First-principles data

ruthenium monoaluminide (RuAl) (Pm-3m), Ar_Ru center
functional: RPBE
remark: not checked against measurements; may not be converged with the cell's size
E_f − E_f,min for Ar sites, Ru-rich limit bounded by zero native defect formation energy: 0.00 eV
E_f − E_f,min for Ar sites, Al-rich limit bounded by zero native defect formation energy: 0.00 eV
formation energy relative to the most stable Ar site, at the midpoint of the chemical potential range: 0.00 eV

cobalt disilicide (CoSi2) (Fm-3m), Ar_Si center
functional: PBEsol
remark: not checked against measurements
E_f − E_f,min for Ar sites, Co-rich limit bounded by zero native defect formation energy: 0.06 eV
E_f − E_f,min for Ar sites, Si-rich limit bounded by zero native defect formation energy: 1.34 eV
formation energy relative to the most stable Ar site, at the midpoint of the chemical potential range: 0.70 eV

CoSi (P213), Ar on Co's site
functional: r2SCAN
remark: not checked against measurements
E_f − E_f,min for Ar sites, Co-rich limit bounded by zero native defect formation energy: 3.07 eV
E_f − E_f,min for Ar sites, Si-rich limit bounded by zero native defect formation energy: 0.00 eV
formation energy relative to the most stable Ar site, at the midpoint of the chemical potential range: 1.39 eV

scandium trialuminide (Al3Sc) (Pm-3m), Ar_Sc center
functional: RPBE
remark: not checked against measurements
E_f − E_f,min for Ar sites, Al-rich limit bounded by zero native defect formation energy: 0.00 eV
E_f − E_f,min for Ar sites, Sc-rich limit bounded by zero native defect formation energy: 1.25 eV
formation energy relative to the most stable Ar site, at the midpoint of the chemical potential range: 0.00 eV